Calculations on rhombohedral BaBiO3 ((11-20) in-plane biaxial strain of +2.25%) with r²SCAN (remark: doubtful: two programs disagree under PBEsol) yield a distance from barium to the closest atom in its first coordination shell of 2.752 Å and a distance from barium to the furthest atom in its first coordination sphere of 2.838 Å.